When a neutral Au-on-Zr antisite defect (AuZr) in Au1 Ni1 Pt1 Zn3 Zr3 (P3) (27-atom cell, from the pure elements) is calculated with DFT-PBEsol, the energy of formation is 1.63 eV. We ran DFT (r2SCAN) on the (010) surface of Cu2GeS3 (Imm2) (11.0 Å film) and found that its avg. NN distance rNN is 2.206 Å, its slab thickness d between the centres of the outermost atoms is 9.375 Å and its minimum nearest-neighbour distance is 2.185 Å. When Cu3 Pt3 Ti2(10-10) (R32) (8.1 Å film) is calculated with hybrid DFT (HSE06) (remark: doubtful: it includes the strain energy of another functional's geometry), the surface energy σ is 1.96 J/m². When Co1 Fe1 Pd4(101) (P4/mmm) (10.5 Å film) is calculated with EAM (force field), the surface energy σ is 1.92 J/m². When the (001) surface of PuSb (Fm-3m) (12.3 Å film) is calculated with PBEsol+SOC, the magnetization M is 2.34 μB per atom. When Ag3 F1 S2 Se1 Te1 (Cm) is calculated with DFT (r2SCAN), the formation energy is -0.37 eV atom⁻¹. When the (001) surface of La4Ag2O (I4/mmm) (15.1 Å film) is calculated with HSEsol, the WF is 2.30 eV. When Fe substituting for W (site 1 of 2) in NbW3Se8 (Imm2) (1 in 6) is calculated with vdW-DF, the N(E) within ~0.4 eV of EF is 0.132 states/eV per atom. When BaRhIrSn2 (P4/nmm) is calculated with r2SCAN-L, the calculated energy band gap is 0.00 eV. We ran DFT-PBEsol on a (100) film of LaNiCuSi2 (about 8 Å thick (on the ordered crystal's own axes), with Zn for the outermost Cu) and found that its WF is 4.00 eV. When Hf2VGe2 (P4/mbm) is calculated with hybrid DFT (HSE06), the formation energy is -0.67 eV atom⁻¹. We ran DFT (r2SCAN) on Ti3TaRu2 (P4/mmm) and found that its average volume per atom is 15.4 Å^3/atom.